Formula & System & Theory & Remark & Result \\
\hline
splitting of chemisorbed CH$_3$CHC into adsorbed CH$_2$CHC and a hydrogen adatom on Si-terminated C54-type TiSi$_2$(111) & - & RPBE//rev-vdW-DF2 & - & forward barrier E$_a$,fwd, referenced to the adsorbed reactant 1.39 eV \\
reaction Ti(N(CH3)2)(Cp)* → Ti(N(CH3)2)* + (Cp)* on Si-terminated TiSi(210) (axes b < c < a) & - & RPBE//rev-vdW-DF2 & - & forward barrier E$_a$,fwd, referenced to the adsorbed reactant 2.14 eV \\
Zn+Si co-substituted rocksalt GaN (cation-site fractions: 16.7% Zn, 16.7% Si) & stress-free, one quasi-random Ga32Zn8Si8N48 cell & HSE06 on r2SCAN+rVV10 geometries & the same calculation in r2SCAN+rVV10 missed its lab check & energy difference from the wurtzite phase, E − E$_{wurtzite}$ 863.8 meV per formula unit \\
amorphous HfO$_2$ (6.7 F nm⁻²) & ligand transfer F* + In(CH3)3 → CH3* + InF(CH3)2, which hands CH3 to a top Hf atom (originally bonded to 5 F and 1 O), 1.19 nm² cell & HSE06-D3(BJ)//r2SCAN+rVV10 & not checked against measurements; one patch of a glass that a learned potential made; the surface is metastable, as it has a lower form & adsorption energy before reaction (negative if bound) -1.19 eV; ΔE$_{rxn}$ (separated reactants → adsorbed products, before desorption) -0.49 eV; energy of the separated products relative to the separated reactants, in the most stable surface configuration found 0.99 eV \\